[r²SCAN] Si₃₁Bi (I-43m, #217), (100) facet: surface energy = 1.49 J/m2
[r²SCAN] NbSi₃₁ (I-43m, #217), (321) facet (remark: perhaps lowered by a distortion): surface energy = 1.50 J/m2